Computed values

- Nb (Im-3m), Ru on Nb's site at the 1/2⟨111⟩ edge dislocation, Burgers vector 1/2⟨111⟩, line along ⟨112⟩, glide plane (110), one defect per 8.0 Å of line: PBEsol Ru nearest-neighbour distance in bulk 2.78 Å, q_Löwdin(Ru), bulk 0.14 e